Calculated properties

| formula | symmetry | case | experiment | functional | result |
|---|---|---|---|---|---|
| Mg2TiO4 | P4322 | - | Mg2TiO4 (Fd-3m): formation enthalpy -2164 kJ/mol (298 K) | r²SCAN | energy of formation -3.16 eV per atom |
| Mn-Fe-Al compound Mn2Fe5Al | I4/mmm, No. 139 | - | - | r²SCAN | largest atomic moment 3.53 μB; magnetisation 1.45 T; size of the spin polarisation at Fermi level 45 %; lead of parallel spins over the best other order -69 meV per magnetic atom |
| AgAsF6 | Fm-3m, No. 225 | - | - | r²SCAN | density 3.40 g/cm³; energy above competing phases 25 meV/atom; cohesive energy 3.43 eV/atom |
| titanium tin oxide Ti2SnO6 | Pbcn, No. 60 | (110) surface | - | r2SCAN+U+rVV10 | surface energy 1.53 J/m² |